Calculated properties

| Formula | Space group | Case | Method | Distance between the Ta-Al neighbours that the load stretches most (at 0% tensile strain) [Å] | Distance between the Ta-Al neighbours that the load stretches most (at 1% tensile strain) [Å] | Distance between the Ta-Al neighbours that the load stretches most (at 2.5% tensile strain) [Å] | Distance between the Ta-Al neighbours that the load stretches most (at 5% tensile strain) [Å] | Distance between the Ta-Al neighbours that the load stretches most (at 7.5% tensile strain) [Å] | Distance between the Ta-Al neighbours that the load stretches most (at 10% tensile strain) [Å] |
|---|---|---|---|---|---|---|---|---|---|
| TaAl3 | I4/mmm | D022 structure, [111] tensile loading, all other stress components relaxed to zero | r2SCAN meta-GGA | 2.861 | 2.883 | 2.916 | 2.974 | 3.031 | 3.090 |